[r2SCAN and r2SCAN+rVV10] AlInSe3 (space group Cmc2_1, #36): ε_∞ = 6.73, ionic permittivity = 4.65, refractive index (RI) = 2.59, n_max − n_min = 0.288, sub-bandgap reflectance = 0.197, electronic polarizability = 20.1 Å³ per formula unit